Simulation summary

When Hf8Si (space group I4/mmm) is calculated with DFT (LDA), the DOS within ~0.2 eV of EF is 0.912 states/eV per atom.
We ran DFT-HSE06 on a (100)-oriented surface of strontium nickel silicide SrNiSi3 (space group #107) (t_film = 10.4 Å) and found that its workfunction is 3.73 eV.
We ran DFT-PBEsol on a neutral tin vacancy defect (site 1 of 3) in lead tin mercury sulfide Pb2Sn3HgS6 (space group #1) (supercell of 36 atoms) and found that its theoretical largest gap near EF is 0.245 eV and its theoretical occupied-unoccupied gap is 0.245 eV.
When a neutral Y vacancy (next to 8 Cu and 4 Si) in Y2Cu3Si (space group Fmmm) (36-atom cell) is calculated with DFT-HSE06, the DOS within ~0.4 eV of EF is 0.436 states/eV per atom.
When Pt5CdP (space group P4/mmm) is calculated with DFT-HSE06, the DOS within ~0.4 eV of EF is 0.303 states/eV per atom.
When intermetallic Pt4GaSn (space group #123) is calculated with HSE03, the DOS within ~0.4 eV of EF is 0.294 states/eV per atom.
When a (100)-oriented surface of yttrium nickel germanide YNiGe2 (space group #63) (t_film = 8.1 Å) is calculated with HSE03, the workfunction is 4.03 eV.
When a neutral interstitial hydrogen atom in HgZn2SeTe2 (space group #6) (supercell of 24 atoms) is calculated with DFT-PBEsol, the theoretical largest gap near EF is 0.237 eV and the theoretical occupied-unoccupied gap is 0.000 eV.
We ran DFT-PBEsol on D03 Fe3Ge and found that its ΔHf is -0.16 eV per atom.
We ran DFT-PBEsol on a (100)-oriented surface of magnesium nickel phosphide MgNi2P2 (space group #139) (t_film = 11.5 Å) and found that its theoretical E_gap is 0.00 eV.
We ran r2SCAN+rVV10 on NaIO3 (100) (space group #62) (t_film = 9.6 Å) and found that its γ_surf is 0.48 J/m2.
We ran HISS on a (100) film of LaTi2Ga4 (about 14 Å thick (on the ordered crystal's own axes)) and found that its workfunction is 4.47 eV.